First-principles data

DFT-PBEsol predicts that Zr5Mo2 (I4/mmm) has a softest optical mode frequency at q = 0 (negative if unstable) of 61.32 cm⁻¹. rVV10 gives orthorhombic CrBrI2 (#38) (remark: not the ground state) a softest optical mode frequency at q = 0 (negative if unstable) of 37.90 cm⁻¹. rVV10 gives trigonal ZrW2Se8 (#164) a softest optical mode frequency at q = 0 (negative if unstable) of -26.01 cm⁻¹. DFT-PBEsol gives tetragonal FeRhPd2 (#123) a softest optical mode frequency at q = 0 (negative if unstable) of 144.7 cm⁻¹. PET-OMAD-S (machine-learned potential) gives orthorhombic Pb3ZnSe2Te2 (#25) a softest optical mode frequency at q = 0 (negative if unstable) of 23.48 cm⁻¹. PET-OMat-S (machine-learned potential) gives triclinic Zn2HgSe3 (#1) a softest optical mode frequency at q = 0 (negative if unstable) of 25.87 cm⁻¹. MACE-MPA-0+D3(BJ) (machine-learned potential) gives Sr2LuFeO6 (Fm-3m) a softest optical mode frequency at q = 0 (negative if unstable) of -123.0 cm⁻¹. DFT-PBEsol gives cubic ordered Si0.5Sn0.5 (#216) (+1.5% biaxial strain parallel to (111)) (remark: doubtful: differences from other cells or methods may come from unequal k-meshes, smearings or other settings) a softest optical mode frequency at q = 0 (negative if unstable) of 332.2 cm⁻¹. PET-OMat-S (machine-learned potential) gives monoclinic Co4NiCu5 (#8) a softest optical mode frequency at q = 0 (negative if unstable) of 80.76 cm⁻¹. BEEF-vdW gives cubic Fe3CuO (#221) a softest optical mode frequency at q = 0 (negative if unstable) of 102.8 cm⁻¹. PET-MAD-S 1.6 (machine-learned potential) gives tetragonal Pb5S2SeTe2 (#107) a softest optical mode frequency at q = 0 (negative if unstable) of -79.14 cm⁻¹. GFN1-xTB (tight binding) gives cubic Pt7Sn (#225) a softest optical mode frequency at q = 0 (negative if unstable) of 66.77 cm⁻¹. DFT-PBEsol gives trigonal ScAl6BP8 (#156) a softest optical mode frequency at q = 0 (negative if unstable) of -25.66 cm⁻¹. DFT-HSE06 predicts that tetragonal Mg3HfAu4 (#123) has a softest optical mode frequency at q = 0 (negative if unstable) of 43.94 cm⁻¹. PET-OMat-S (machine-learned potential) predicts that monoclinic HfTa2Se4 (#12) has a softest optical mode frequency at q = 0 (negative if unstable) of 78.33 cm⁻¹. MEAM (force field) predicts that monoclinic MnFe4Ni3 (#5) has a softest optical mode frequency at q = 0 (negative if unstable) of 111.6 cm⁻¹. SevenNet-0 (machine-learned potential) gives tetragonal Y6Al2CN (#123) a softest optical mode frequency at q = 0 (negative if unstable) of 49.89 cm⁻¹. MACE-MPA-0 (machine-learned potential) gives trigonal Mo4Co3Ir3 (#156) a softest optical mode frequency at q = 0 (negative if unstable) of -38.68 cm⁻¹. MACE-MPA-0 (machine-learned potential) gives orthorhombic Au4MnGa (#65) a softest optical mode frequency at q = 0 (negative if unstable) of 21.27 cm⁻¹. DFT-PBEsol predicts that rorisite (CaFCl) (+1.2% biaxial strain parallel to (001)) has a softest optical mode frequency at q = 0 (negative if unstable) of 130.7 cm⁻¹. DFT-r2SCAN gives a sheet of AmOI (remark: doubtful) a softest optical mode frequency at q = 0 (negative if unstable) of 47.65 cm⁻¹. DFT-PBEsol gives monoclinic Ir2Pb5 (#15) a softest optical mode frequency at q = 0 (negative if unstable) of 34.15 cm⁻¹. PET-OMat-S (machine-learned potential) predicts that orthorhombic Ir7Ag (#42) has a softest optical mode frequency at q = 0 (negative if unstable) of 82.15 cm⁻¹. PET-OMat-S (machine-learned potential) predicts that hexagonal dimanganese nitride (#194) has a softest optical mode frequency at q = 0 (negative if unstable) of 167.7 cm⁻¹.